First-principles data

At the DFT-r2SCAN level, interstitial H at the coincidence interface of B20 CoSi(001) with N-terminated TiN(111) (one solute atom per 1.15 nm², matched at 6:15 surface cells, rotated by 0°, TiN strained by 1.5% and -2.4%) (remark: not checked against measurements; an idealized interface, with no sites tried inside the TiN; may not be fully relaxed; the host has moments that may be an artifact; the interface was relaxed in a higher electronic state) shows a free-surface segregation energy from an interstitial site in bulk CoSi (negative if bound) (solute on the TiN fracture surface) of -2.24 eV.
According to DFT-r2SCAN, interstitial C at the coincidence interface of B20 CoSi(001) with bcc Ta(110) (one solute atom per 1.15 nm², matched at 6:15 surface cells, rotated by 1°, Ta strained by 2.7% and -3.2%) (remark: not checked against measurements; an idealized interface, with no sites tried inside the Ta; the host has moments that may be an artifact; the interface was relaxed in a higher electronic state; the conductor would break within itself first) has a free-surface segregation energy from an interstitial site in bulk CoSi (negative if bound) (solute on the Ta fracture surface) of -5.96 eV.
According to DFT-r2SCAN, interstitial H at the coincidence interface of B20 CoSi(001) with O-terminated α-quartz SiO2(0001) (one solute atom per 1.54 nm², matched at 8:7 surface cells, rotated by 0°, SiO2 strained by 2.9% and 1.8%) (remark: not checked against measurements; an idealized interface, with no sites tried inside the SiO2; the partner has distorted; the host has moments that may be an artifact; the interface was relaxed in a higher electronic state; the conductor would break within itself first; the fracture surfaces are metastable; the bare oxygen-rich face may have a lower form) has a free-surface segregation energy from an interstitial site in bulk CoSi (negative if bound) (solute on the CoSi fracture surface) of -1.30 eV.